DFT results

* elemental silicon (Fd-3m, cubic), Ti on Si's site at the intrinsic stacking fault on (111), net charge 0 e: HSE06 on r2SCAN geometries (VASP) (remark: not checked against measurements) E_seg at the site nearest the fault plane, negative for binding -0.084 eV
* SiH(NMe2)3 adsorbed on bare amorphous InGaZnO4, coverage 0.86 per nm², reacted: split into SiC6H18N3 (on O and Zn) and H (on Ga), 1 Si-H bond opened: ωB97M-V//r2SCAN+rVV10 (remark: not checked against measurements; one small patch, and a learned potential made the glass; other products may be lower) reactive adsorption energy from the gas (negative if exothermic) -3.26 eV
* gas-phase dissociative electron attachment e⁻ + InH2(SMe) → InH2 + SMe⁻: CCSD(T)//ωB97X-D3(BJ) (remark: not checked against measurements) thermochemical threshold at 0 K 1.33 eV
* isolated Ge⁰–Sr⁰ atom pair, unrestricted formalism, lowest electronic state obtained: scalar-relativistic CCSD(T) (remark: unlike r2SCAN's) net number of unpaired spins at a separation of 0.7 Å 0.00
* α-cristobalite SiO2(101) with single silanols (one OH per surface Si) at 4.9 per nm², reaction O-H* + P(NMe2)3 → O-P(NMe2)2* + HNMe2 (first ligand exchange), slab model with a 1.63 nm² lateral cell: ωB97M-V//r2SCAN+rVV10 with a CCSD(T) cluster correction (remark: not checked against measurements) adsorption energy of the reactant before it reacts (negative values mean binding) -0.93 eV, overall reaction energy, from separated reactants to separated products -0.85 eV, E_rxn with the gaseous product still adsorbed, relative to the separated reactants -1.04 eV, E_des of the gaseous product 0.19 eV
* substrate-free ZrO2 film 6 cation layers thick, cut parallel to the (100) plane of the monoclinic P21/c crystal, -3% in-plane biaxial strain, unpassivated: r2SCAN+rVV10 (remark: not checked against measurements) d_1,2 (cation layers numbered from the surface, mean of both surfaces) 2.301 Å, d_2,3 (cation layers numbered from the surface, mean of both surfaces) 2.840 Å, d_3,4 (cation layers numbered from the surface, mean of both surfaces) 2.331 Å
* gas-phase dissociation RhCp(CO)(PMe3) → RhCp(PMe3) + CO: PBE0-D3(BJ)//ωB97X-D3(BJ) (remark: not checked against measurements; a ground state's spin is unsure) bond dissociation energy at 0 K 2.64 eV
* tetraboron carbide (Cm, monoclinic), interstitial Cu atom, each chemical potential set to the energy per atom of the pure element: HSE06 (remark: a lower state may be missing; not checked against measurements) formation energy (EF = Eg/2) 3.60 eV, most stable charge state with the Fermi level at midgap 1 e, E_f(q = +1, EF = E_VBM) 1.70 eV, E_f(q = -1, EF = E_VBM) 7.64 eV